First-principles data

## hydrogen-passivated silicon (110) surface outside the reaction site, reaction Si2H6(g) → SiH3* + SiH3* (dissociative adsorption) at two bonded surface atoms (bare Si and bare Si), 1.25 nm² surface cell
transition-state theory on r2SCAN+rVV10 results
remark: this method missed its lab check on barriers
base-10 logarithm of the per-site rate (s⁻¹, per free site) of barrier crossing from the gas at 1 Torr and 400 °C: 2.3
base-10 logarithm of the per-site rate (s⁻¹, per free site) of barrier crossing from the gas at 1 Torr and 600 °C: 2.2
base-10 logarithm of the per-site rate (s⁻¹, per free site) of barrier crossing from the gas at 1 Torr and 800 °C: 2.2
base-10 logarithm of the per-site rate (s⁻¹, per free site) of barrier crossing from the gas at 1 Torr and 1000 °C: 2.2
log10 k (s⁻¹) for barrier crossing from the adsorbed state, 400 °C: 10.0
log10 k (s⁻¹) for barrier crossing from the adsorbed state, 600 °C: 10.5

## low-cristobalite SiO2(101) with 4.9 single silanol groups per square nanometre, reaction O-ZrCl3* + NH3 → O-ZrCl2(NH2)* + HCl (co-reactant's ligand exchange; following O-H* + ZrCl4 → O-ZrCl3* + HCl; the grafted Zr is bonded to one O and one OH of the surface), 1.63 nm² surface cell
transition-state theory on ωB97M-V//r2SCAN+rVV10 results
remark: r2SCAN+rVV10 missed its lab check on barriers; the products lie above the transition state
base-10 logarithm of the per-site rate (s⁻¹, per free site) of barrier crossing from the gas at 1 Torr and 300 °C: -3.2
base-10 logarithm of the per-site rate (s⁻¹, per free site) of barrier crossing from the gas at 1 Torr and 400 °C: -2.3
log10 k (s⁻¹) for barrier crossing from the adsorbed state, 100 °C: -10.5
log10 k (s⁻¹) for barrier crossing from the adsorbed state, 200 °C: -5.4
log10 k (s⁻¹) for barrier crossing from the adsorbed state, 300 °C: -2.1
log10 k (s⁻¹) for barrier crossing from the adsorbed state, 400 °C: 0.2